r2SCAN+rVV10 run on monoclinic Sc2Sn2O5 (space group P2/c) finished: formation energy = -2.7 eV per atom
r2SCAN+rVV10 run on trigonal Zn2InCrS5 (space group P3m1) finished: formation energy = -0.9 eV per atom
DFT (r2SCAN) run on trigonal K3DyF6 (space group P-3m1) finished: formation energy = -3.6 eV per atom
r2SCAN+rVV10 run on InAlSn3N4 (space group Pc) finished: formation energy = -0.3 eV per atom
r2SCAN+rVV10 run on tetragonal Ni2HfZrS6 (space group I41md) finished: formation energy = -1.2 eV per atom
r2SCAN+U+rVV10 run on orthorhombic Fe2OCl4 (space group Cmc21) finished: formation energy = -1.1 eV per atom
DFT (r2SCAN) run on monoclinic SrGaSn5 (space group C2/m) finished: formation energy = -0.2 eV per atom
DFT-PBEsol run on Hf3TaRh (space group I4mm) finished: formation energy = -0.3 eV per atom